Calculated properties

According to r2SCAN meta-GGA, a dilute Cu impurity in MoC (space group I4₁md) has a ΔH_sol(Cu) of 4.06 eV, a Cu solution enthalpy at saturation of 4.06 eV, a volume change per Cu solute atom of -1.3 Å3 and a change in heat of solution ΔH_sol on going from the elemental reference to saturation of 0.00 eV.
According to r2SCAN meta-GGA, a dilute Cu impurity in WTaCN (space group Pmm2) has a ΔH_sol(Cu) of 2.30 eV, a Cu solution enthalpy at saturation of 2.30 eV, a volume change per Cu solute atom of -2.0 Å3 and a change in heat of solution ΔH_sol on going from the elemental reference to saturation of 0.00 eV.
At the r2SCAN meta-GGA level, a dilute Cu impurity in Ta₃C₂N (space group P6₃/mmc) shows a ΔH_sol(Cu) of 2.80 eV, a Cu solution enthalpy at saturation of 2.80 eV, a volume change per Cu solute atom of -0.2 Å3 and a change in heat of solution ΔH_sol on going from the elemental reference to saturation of 0.00 eV.
According to r2SCAN meta-GGA, a dilute Cu impurity in WHf₃C₄ (space group P6₃/mmc) has a ΔH_sol(Cu) of 3.07 eV, a Cu solution enthalpy at saturation of 3.07 eV, a volume change per Cu solute atom of 10.5 Å3 and a change in heat of solution ΔH_sol on going from the elemental reference to saturation of 0.00 eV.